(2×1)-reconstructed Si0.5Ge0.5(100) surface with each dimer atom terminated by one hydrogen atom, etch step (*Si)2Ge(OH)2 + H2O(g) + H2O(g) → (*Si)Ge(OH)3 + *SiH + H2O(g) (H2O breaking the Ge-Si back bond, with a second H2O as the proton's relay; once the site has reacted with 1 H2O), central Ge with r(Ge–O) = 1.79, 1.81 Å and r(Ge–Si) = 2.40, 2.41 Å before reaction, scissile bond 2.40 Å, A_cell = 1.22 nm² by transition-state theory on HSE06-D3(BJ)//r²SCAN+rVV10 (remark: r2SCAN+rVV10 missed its lab check on barriers; one random arrangement of the alloy) → log10 of the rate constant of crossing the barrier in s⁻¹ (from the adsorbed state, 25 °C) -25.3, log10 of the rate constant of crossing the barrier in s⁻¹ (from the adsorbed state, 250 °C) -9.5, log10 of the rate constant of crossing the barrier in s⁻¹ (from the adsorbed state, 600 °C) -1.1
otherwise clean Si(001)-2×1 with an in-plane strain of −3.0%, reaction SiH3* → SiH2* + H* (decomposition of an adsorbed fragment; the group's H moves to a surface Si atom that is three or more bonds from its site, and its Si atom bonds to a surface Si atom that is two bonds from its site) at the two atoms of one dimer (Si-SiH3 and Si-H), cell cross-section 2.22 nm² parallel to the surface by transition-state theory on rev-vdW-DF2//r²SCAN+rVV10 (remark: r2SCAN+rVV10 missed its lab check on barriers; a state with two lone dangling bonds may have a lower, spin-polarized form) → log10 of the rate constant of crossing the barrier in s⁻¹ (400 °C) 4.2, log10 of the rate constant of crossing the barrier in s⁻¹ (600 °C) 5.9, log10 of the rate constant of crossing the barrier in s⁻¹ (800 °C) 7.0, log10 of the rate constant of crossing the barrier in s⁻¹ (1000 °C) 7.8
low-cristobalite SiO2(101) carrying 4.9 single (Q³) SiOH groups per 100 Å², reaction O-H* + SiHCl3 → O-SiCl3* + H2 (first ligand exchange), calculated in a cell of 1.63 square nanometers by transition-state theory on rev-vdW-DF2//r²SCAN+rVV10 (remark: r2SCAN+rVV10 missed its lab check on barriers) → log10 of the rate constant of crossing the barrier in s⁻¹ (from the adsorbed state, 300 °C) -0.1, log10 of the rate constant of crossing the barrier in s⁻¹ (from the adsorbed state, 400 °C) 1.6